When potassium nickel tin oxide (K18Ni10Sn11O40) in P1 is calculated with r2SCAN+U, the Young's modulus is 137 GPa.
We ran DFT (r2SCAN) on yttrium dialuminide in P6/mmm and found that its Young's modulus is 152 GPa.
We ran r2SCAN+rVV10 on Ti13Se10S16 in P-3m1 and found that its Young's modulus is 66 GPa.
We ran DFT (r2SCAN) on ordered AcGa0.5Al0.5O3 in P4/mmm and found that its Young's modulus is 306 GPa.
We ran DFT (r2SCAN) on W16Mo15Ru intermetallic in Cm and found that its Young's modulus is 358 GPa.
We ran DFT (r2SCAN) on niobium technetium carbide (Nb15TcC16) in Im-3m and found that its Young's modulus is 511 GPa.
We ran r2SCAN+U on Ca3V17O20 in R-3m and found that its Young's modulus is 268 GPa.
When lead zirconium oxide (PbZrO4) in P2/c is calculated with DFT (r2SCAN), the Young's modulus is 162 GPa.